Computed values

With r2SCAN+rVV10, we obtain for CNMe adsorbed on α-cristobalite SiO2(101) with 4.9 single silanols per nm² (not dissociated, surface concentration 0.61E14 cm-2) an adsorption-induced deformation energy of the surface of 0.17 eV, an adsorbate strain energy (distortion/interaction analysis) of 0.00 eV, an interaction energy of the deformed adsorbate and surface of -0.85 eV, an E_ads,nl (nonlocal dispersion part of the adsorption energy) of -0.17 eV, a zero-point energy change upon adsorption (ΔZPE) of 0.04 eV and a highest harmonic ν̃ of the adsorbate of 3133 cm-1.